{"formula": "Fe3TlCd2", "sg": "No. 123", "xc": "GGA-PBEsol", "speed of sound (longitudinal, polycrystalline) [km/s]": 3.905, "transverse elastic wave velocity in the polycrystal [km/s]": 1.906, "Θ_D (elastic) [K]": 253.3}
{"formula": "Na2CaHfTe4", "sg": "No. 10", "case": "(010) biaxial strain, ε = +1%", "xc": "HSE", "first-shell Hf bond distance (max.) [Å]": 2.951, "out-of-plane strain normal to (010) [%]": -0.473}
{"formula": "Ta5Al", "sg": "C2/m", "xc": "BEEF-vdW", "volume per atom [Å³ per atom]": 18.0}
{"formula": "BiSbSe2Te", "sg": "No. 166", "xc": "HSE06+D3", "calculated E_gap [eV]": 1.08, "experiment": "BiSbSe2Te (phase not stated): band gap = 0.3 eV (single crystal, approximate, bulk gap of topological insulator)"}
{"formula": "B3 BeS", "case": "(111) biaxial strain, ε = +1.5%", "xc": "HSE", "lattice parameter a [Å]": 4.891, "crystal density [g/cm^3]": 2.333, "⟨d_NN⟩ [Å]": 2.100, "minimum distance from S to its nearest neighbors [Å]": 2.100, "first-shell S bond distance (max.) [Å]": 2.124, "out-of-plane strain normal to (111) [%]": -0.549, "experiment": "unstrained BeS (cubic, F-43m): density = 2.36 g/cm³ (298 K); unstrained BeS (zincblende, F-43m): a = 4.85 Å (298 K)"}
{"formula": "VMnCoPt", "sg": "Pmmm", "xc": "DFT-LDA", "total magnetic moment per atom [μ_B/atom]": 0.28}
{"formula": "Sc5In3", "sg": "No. 65", "xc": "DFT-LDA", "density of states N(E) averaged over approximately E_F ± 0.2 eV [states/eV per atom]": 1.350}
{"formula": "Fe2B", "sg": "No. 140", "case": "+2.4% biaxial strain in (001), no Poisson relaxation", "xc": "TM", "calculated E_gap [eV]": 0.00, "experiment": "unstrained Fe2B (I4/mcm): band gap = 0 eV (a metal, no gap)"}
{"formula": "ordered NbSSe0.5Te0.5", "sg": "No. 6", "case": "lattice parameters set to Ti2S2SeTe values", "xc": "rVV10", "density of states N(E) averaged over approximately E_F ± 0.2 eV [states/eV per atom]": 0.759}
{"formula": "PbMg2Se2Te", "sg": "No. 71", "case": "uniaxial strain ∥ [001]: +2.25%, transverse dimensions constant", "xc": "HSE", "m_e* [m_0]": 0.30}
{"formula": "C4H4O2", "sg": "No. 4", "case": "(001) biaxial strain, ε = +1%", "xc": "G0W0+BSE", "E_b^exc of the direct-exciton ground state [eV]": 2.898, "energy of the first bright exciton [eV]": 5.374, "index of refraction n at a wavelength of 589 nm accounting for electron-hole attraction": 1.591}
{"formula": "IrPtNi2Al4", "sg": "No. 107", "xc": "GGA-PBEsol", "bulk elastic modulus [GPa]": 194}